Calculated properties

crystal, space group, theory, result
Cl, Cmce, "a calculation of effective masses (r²SCAN on HSE06's structure, without spin-orbit coupling)", "m*_DOS,e 5.10 mₑ; DOS effective mass md* for holes 14.47 mₑ; direction-averaged hole mass 6.47 mₑ; closest approach in energy of the next band to the lowest conduction band in the vicinity of the CBM 0.33 eV; lightest principal electron mass 2.16 mₑ; electron effective mass in the heaviest direction 11.57 mₑ"
BaCu2O2, "I41/amd, tetragonal", r²SCAN+U, "4-phonon to total scattering rate ratio τ_4ph⁻¹/τ_tot⁻¹ for heat-carrying modes (phonon BTE, r2SCAN+U, 300 K) 18.1 %; Δκ_lat/κ_lat on full isotopic enrichment of every element (r2SCAN+U, 300 K) 0.5 %"